First-principles data

## InGaZnO4 quenched into the amorphous state at 270 K ps⁻¹, Zn atom (neighbours O at 1.98, 2.07, 2.12 and 2.17 Å; H at 1.73 Å; nearest metal Zn at 2.78 Å; 1.73 Å from the defect) at interstitial H (charge -1; as H on metal; nearest metals Zn at 1.7 Å, In at 1.9 Å, Zn at 2.6 Å, Ga at 2.8 Å and Ga at 3.0 Å)
r2SCAN results
remark: such values missed their lab check; a learned potential made the glass; usually not the lowest form at this charge; the sign means little, as η is near 1
C_Q(⁶⁷Zn): -10.6 MHz
asymmetry η_Q of the quadrupole coupling tensor: 0.95

## amorphous In-Zn mixed oxide with a molar In-to-Zn ratio of 1:3, Zn atom (bonded to 4 O; 3.93 Å from the defect) at an O vacancy (charge 0; the missing O was bonded to 1 In and 3 Zn; nearest metals Zn at 1.8 Å, Zn at 1.8 Å, Zn at 1.8 Å, In at 2.2 Å and Zn at 3.1 Å)
r2SCAN results
remark: such values missed their lab check; a learned potential made the glass; includes a lasting rearrangement of the glass
C_Q(⁶⁷Zn): 19.9 MHz
asymmetry η_Q of the quadrupole coupling tensor: 0.83

## amorphous Ga-Zn mixed oxide with a molar Ga-to-Zn ratio of 1:1, Zn atom (bonded to 5 O; 3.43 Å from the defect) at interstitial H (charge -1; as a hydroxyl; nearest metals Ga at 2.2 Å, Ga at 2.4 Å, Zn at 2.4 Å, Zn at 2.6 Å and Zn at 2.7 Å)
r2SCAN results
remark: such values missed their lab check; a learned potential made the glass; metals trap two of the electrons, and in HSE06 such forms are almost never as stable as charge +1; includes a lasting rearrangement of the glass
C_Q(⁶⁷Zn): 12.0 MHz
asymmetry η_Q of the quadrupole coupling tensor: 0.43

## amorphous oxide with a metal composition of In:Ga:Zn = 3:1:2, Zn atom (bonded to 4 O; 3.21 Å from the defect) at an O vacancy (charge +2; the missing O was bonded to 3 In and 1 Ga; nearest metals Ga at 2.2 Å, In at 2.3 Å, In at 2.4 Å, In at 2.5 Å and Zn at 3.2 Å)
HSE06 on r2SCAN geometries results
remark: such values missed their lab check; a learned potential made the glass
C_Q(⁶⁷Zn): 20.1 MHz

## amorphous oxide with a metal composition of In:Ga:Zn = 5:1:6, Zn atom (bonded to 4 O; 3.36 Å from the defect) at an O vacancy (charge +2; the missing O was bonded to 2 In and 2 Zn; nearest metals Zn at 2.0 Å, Zn at 2.4 Å, In at 2.4 Å, In at 2.7 Å and Zn at 3.0 Å)
HSE06 on r2SCAN geometries results
remark: such values missed their lab check; a learned potential made the glass
C_Q(⁶⁷Zn): 22.3 MHz

## amorphous Ga-Zn mixed oxide with a molar Ga-to-Zn ratio of 1:5, Zn atom (bonded to 3 O; 3.73 Å from the defect) at an O vacancy (charge 0; the missing O was bonded to 4 Zn; nearest metals Zn at 1.4 Å, Zn at 1.9 Å, Zn at 1.9 Å, Ga at 3.3 Å and Zn at 3.5 Å)
HSE06 on r2SCAN geometries results
remark: such values missed their lab check; a learned potential made the glass; the sign means little, as η is near 1
C_Q(⁶⁷Zn): -48.6 MHz

## amorphous oxide with a metal composition of In:Ga:Zn = 1:2:1, Zn atom (bonded to 5 O at 1.95 to 2.21 Å), defect-free, melt-quenched sample 2
HSE06 on r2SCAN geometries results
remark: such values missed their lab check; a learned potential made the glass
C_Q(⁶⁷Zn): -22.9 MHz

## amorphous oxide with a metal composition of In:Ga:Zn = 1:1:4, Zn atom (bonded to 4 O; 3.42 Å from the defect) at an O vacancy (charge 0; the missing O was bonded to 1 Ga and 2 Zn; nearest metals Zn at 1.5 Å, Ga at 1.6 Å, Zn at 1.8 Å, Zn at 3.4 Å and In at 3.6 Å)
LAK on r2SCAN geometries results
remark: such values missed their lab check; a learned potential made the glass
C_Q(⁶⁷Zn): -13.5 MHz

## amorphous In-Ga-Zn oxide (In:Ga:Zn = 1:1:2), Zn atom (bonded to 4 O at 1.93 to 2.03 Å), defect-free, quenched sample 3
HSE06 on r2SCAN geometries results
remark: such values missed their lab check; a learned potential made the glass; the sign means little, as η is near 1
C_Q(⁶⁷Zn): -15.8 MHz

## amorphous In-Zn mixed oxide with a molar In-to-Zn ratio of 1:1, Zn atom (neighbours O at 1.88, 1.92 and 1.95 Å; H at 1.67 Å; nearest metal Zn at 2.96 Å; 1.67 Å from the defect) at interstitial H (charge -1; as H on metal; nearest metals Zn at 1.7 Å, In at 1.8 Å, In at 3.1 Å, Zn at 3.1 Å and In at 3.3 Å)
HSE06 on r2SCAN geometries results
remark: such values missed their lab check; a learned potential made the glass; usually not the lowest form at this charge; includes a lasting rearrangement of the glass
C_Q(⁶⁷Zn): 15.2 MHz
asymmetry η_Q of the quadrupole coupling tensor: 0.23

## amorphous oxide with a metal composition of In:Ga:Zn = 4:2:3, Zn atom (bonded to 4 O; 3.99 Å from the defect) at interstitial H (charge +1; as a hydroxyl; nearest metals Zn at 2.2 Å, Zn at 2.6 Å, In at 2.6 Å, In at 2.7 Å and In at 2.8 Å)
HSE06 on r2SCAN geometries results
remark: such values missed their lab check; a learned potential made the glass
C_Q(⁶⁷Zn): -18.6 MHz